DFT-r2SCAN gives O1 S1 Zn2 in I-42d a magnetic moment of 0.00 μ_B/atom.

DFT-r2SCAN predicts that Mn1 Te3 V1 in P2_1/m has a largest atom-resolved magnetic moment of 4.04 μ_B, a magnetization of 0.54 T, an unsigned degree of spin polarisation at E_F of 94 % and a min(E_non-FM) − E_FM of 33 meV per magnetic atom.

G0W0@r²SCAN, before the exciton predicts that Ag4Hg3Sn2Se9 in P1 has a theoretical G₀W₀ quasiparticle gap (excitonic effects neglected) of 1.02 eV.

DFT-r2SCAN predicts that F1 N1 Ra2 in R-3m has an incompressibility of 47 GPa.